First-principles data

COS [R3m]
functional: r²SCAN+D3(BJ)
hole eff. mass (directional harmonic avg.): 3.583 m₀

RuCo2AlC [P4/mmm]
functional: DFT-LDA
remark: doubtful: the smearing may have much effect on the result
N(E) within ~0.2 eV of E_F: 0.726 states/eV per atom
maximum local spin moment: 0.000 μ_B

Mg2AgBr5 [Cmcm]
functional: PBE0-1/3
calculated VBM–CBM gap: 5.01 eV

SnBi2HfO6 [R3]
functional: GGA-PBEsol
heat of formation: -1.88 eV per atom

Li2CaZrAs4 [P4mm], -0.75% biaxial strain parallel to (110)
functional: r²SCAN
mean atomic volume: 18.9 Å^3/atom

MgGaAlSe2TeS [P1], P1 order with 100% unlike pairs
functional: HSE
calculated VBM–CBM gap: 2.87 eV

BeCd3S4 [I-42m], uniaxial strain ε = +1% along [110]
functional: TASK
effective mass of electrons: 0.25 m₀

CuBC4N4 [P-43m]
functional: SCAN
calculated min. direct gap: 3.522 eV